Calculated properties

At the r²SCAN on HSE06 geometries level, C on Si's site next to Sb on Si's site in diamond cubic Si in Fd-3m (charge 0, spin 1/2, about C3v symmetry, nucleus: Si with 4 Si at 2.35 to 2.37 Å, 3.49 Å from the atom with the most spin, mean of 3 alike) shows a net spin on the atom (in its Voronoi cell) of 0.015 electrons.